Simulation summary

With PBE, we obtain for the V<sub>Hf</sub><sup>0</sup> defect (site 1 of 2) in Hf<sub>2</sub>GeSiO<sub>8</sub> [I-4] (24-atom simulation cell) a mean radial displacement of the defect's first coordination shell (positive outward) of 0.202 angstrom and a largest host-atom relaxation distance of 0.462 angstrom.

With PBEsol, we obtain for a neutral O vacancy (6-fold site) in Ca6HfO8 [Fm-3m] (30-atom cell) a mean radial displacement of the defect's first coordination shell (positive outward) of 0.036 angstrom and a largest host-atom relaxation distance of 0.043 angstrom.

With PBEsol, we obtain for the V<sub>Mg</sub><sup>0</sup> defect (site 4 of 4) in Mg<sub>4</sub>SSe<sub>3</sub> [Pm] (32-atom simulation cell) a mean radial displacement of the defect's first coordination shell (positive outward) of -0.167 angstrom and a largest host-atom relaxation distance of 0.204 angstrom.

With r2SCAN, we obtain for the V<sub>Al</sub><sup>0</sup> defect in Ga<sub>5</sub>Al<sub>2</sub>Sb<sub>7</sub> [Imm2] (28-atom simulation cell) a mean radial displacement of the defect's first coordination shell (positive outward) of -0.272 angstrom and a largest host-atom relaxation distance of 0.381 angstrom.

Calculations on a neutral Mg-on-Zn antisite (site 5 of 5) in MgZn5O6 [P3m1] (36-atom cell) with r2SCAN yield a mean radial displacement of the defect's first coordination shell (positive outward) of -0.015 angstrom and a largest host-atom relaxation distance of 0.021 angstrom.

With r2SCAN, we obtain for the V<sub>Si</sub><sup>0</sup> defect (site 2 of 3) in Zn<sub>4</sub>Si<sub>3</sub>GeN<sub>8</sub> [P1] (32-atom simulation cell) a mean radial displacement of the defect's first coordination shell (positive outward) of 0.299 angstrom and a largest host-atom relaxation distance of 0.334 angstrom.

Calculations on the V<sub>C</sub><sup>0</sup> defect (next to 1 Nb and 5 Ta) in Ta<sub>2</sub>NbC<sub>3</sub> [I4/mmm] (30-atom simulation cell) with PBEsol yield a mean radial displacement of the defect's first coordination shell (positive outward) of 0.072 angstrom and a largest host-atom relaxation distance of 0.086 angstrom.

With PBEsol, we obtain for the V<sub>O</sub><sup>0</sup> defect (next to 1 Cd and 3 Mg) in MgCd<sub>2</sub>ZnO<sub>4</sub> [P3m1] (32-atom simulation cell) a mean radial displacement of the defect's first coordination shell (positive outward) of -0.032 angstrom and a largest host-atom relaxation distance of 0.378 angstrom.

Calculations on the Mo<sub>W</sub><sup>0</sup> defect in WMoS<sub>4</sub> [P-6m2] (24-atom simulation cell) with PBE+D3(BJ) yield a mean radial displacement of the defect's first coordination shell (positive outward) of -0.002 angstrom and a largest host-atom relaxation distance of 0.005 angstrom.

Calculations on the V<sub>Ti</sub><sup>0</sup> defect (site 2 of 4) in Ti<sub>2</sub>SiGe [P2<sub>1</sub>/m] (32-atom simulation cell) with PBEsol yield a mean radial displacement of the defect's first coordination shell (positive outward) of -0.069 angstrom and a largest host-atom relaxation distance of 0.148 angstrom.

With PBE, we obtain for the Ge<sub>Si</sub><sup>0</sup> defect (site 3 of 3) in Ge<sub>3</sub>Si<sub>5</sub> [C2/c] (32-atom simulation cell) a mean radial displacement of the defect's first coordination shell (positive outward) of 0.043 angstrom and a largest host-atom relaxation distance of 0.045 angstrom.

Calculations on the V<sub>C</sub><sup>0</sup> defect in hafnium carbide [I4/mmm] (+1% biaxial strain in the (001) plane, 32-atom supercell) with PBEsol yield a mean radial displacement of the defect's first coordination shell (positive outward) of 0.080 angstrom and a largest host-atom relaxation distance of 0.085 angstrom.

With PBE, we obtain for a neutral As vacancy (site 1 of 5) in Ga2Al5P2As5 [Cm] (42-atom cell) a mean radial displacement of the defect's first coordination shell (positive outward) of -0.290 angstrom and a largest host-atom relaxation distance of 0.437 angstrom.

Calculations on the V<sub>Zr</sub><sup>0</sup> defect in HfZr [R-3m] (32-atom simulation cell) with PBEsol yield a mean radial displacement of the defect's first coordination shell (positive outward) of -0.013 angstrom and a largest host-atom relaxation distance of 0.040 angstrom.

Calculations on a neutral Pt vacancy in orthorhombic PtSi [Pnma] (32-atom cell) with r2SCAN yield a mean radial displacement of the defect's first coordination shell (positive outward) of -0.109 angstrom and a largest host-atom relaxation distance of 0.242 angstrom.

Calculations on the V<sub>P</sub><sup>0</sup> defect (next to 3 Al and 1 In) in InAl<sub>2</sub>P<sub>3</sub> [P3m1] (biaxial ε<sub>∥</sub> = -2.4% in (0001) ({111} in cubic indices), 24 atoms/cell) with PBEsol yield a mean radial displacement of the defect's first coordination shell (positive outward) of -0.198 angstrom and a largest host-atom relaxation distance of 0.827 angstrom.

Calculations on a neutral V-on-Si antisite (next to 2 Nb, 5 Si and 3 V) in Nb2VSi6 [C222] (36-atom cell) with PBEsol yield a mean radial displacement of the defect's first coordination shell (positive outward) of -0.009 angstrom and a largest host-atom relaxation distance of 0.082 angstrom.

With PBEsol, we obtain for the Hf<sub>W</sub><sup>0</sup> defect (next to 6 Hf and 6 W) in kappa-Hf<sub>9</sub>W<sub>4</sub>S (28-atom simulation cell) a mean radial displacement of the defect's first coordination shell (positive outward) of 0.038 angstrom and a largest host-atom relaxation distance of 0.040 angstrom.

Calculations on the Li<sub>Ag</sub><sup>0</sup> defect in Li<sub>2</sub>AuAgCd<sub>4</sub> [R3m] (32-atom simulation cell) with PBE yield a mean radial displacement of the defect's first coordination shell (positive outward) of -0.020 angstrom and a largest host-atom relaxation distance of 0.370 angstrom.

With r2SCAN, we obtain for the In<sub>Al</sub><sup>0</sup> defect (site 3 of 3) in In<sub>2</sub>Ga<sub>2</sub>Al<sub>3</sub>Sb<sub>7</sub> [Cm] (42-atom simulation cell) a mean radial displacement of the defect's first coordination shell (positive outward) of 0.122 angstrom and a largest host-atom relaxation distance of 0.144 angstrom.

Calculations on a neutral Te vacancy in Zn2SeTe [P3m1] (36-atom cell) with PBEsol yield a mean radial displacement of the defect's first coordination shell (positive outward) of -0.353 angstrom and a largest host-atom relaxation distance of 0.745 angstrom.

With r2SCAN, we obtain for the V<sub>Mo</sub><sup>0</sup> defect (site 2 of 2) in MoSiC<sub>2</sub> [P3m1] (32-atom simulation cell) a mean radial displacement of the defect's first coordination shell (positive outward) of 0.027 angstrom and a largest host-atom relaxation distance of 0.138 angstrom.

With PBE, we obtain for the Ga<sub>As</sub><sup>0</sup> defect in Ga<sub>3</sub>AsSb<sub>2</sub> [P3m1] (24-atom simulation cell) a mean radial displacement of the defect's first coordination shell (positive outward) of -0.047 angstrom and a largest host-atom relaxation distance of 0.066 angstrom.

Calculations on a neutral Ag vacancy in Na3AgIn2 [Fd-3m] (24-atom cell) with PBEsol yield a mean radial displacement of the defect's first coordination shell (positive outward) of -0.037 angstrom and a largest host-atom relaxation distance of 0.050 angstrom.